crystal & space group & case & method & remark & avg. phonon-defect scattering rate (ΔM only, f = 0.5 THz) [ns⁻¹] & avg. phonon-defect scattering rate (ΔM only, f = 1 THz) [ns⁻¹] & avg. phonon-defect scattering rate (ΔM only, f = 1.5 THz) [ns⁻¹] & avg. phonon-defect scattering rate (ΔM only, f = 2 THz) [ns⁻¹] & avg. phonon-defect scattering rate (ΔM only, f = 3 THz) [ns⁻¹] & avg. phonon-defect scattering rate (ΔM only, f = 4 THz) [ns⁻¹] \\
\hline
GaInZnO$_{4}$ & R3m & Zn-site As, modeled as ordered, q = +3 defects at 1E20/cm³, no phonon scattering by electrons or holes & r2SCAN + T-matrix and Boltzmann transport & this method missed its lab check on dopants that give free carriers; the real, disordered material conducts heat much less well & 0.00011 & 0.0019 & 0.012 & 0.053 & 0.85 & 3.0 \\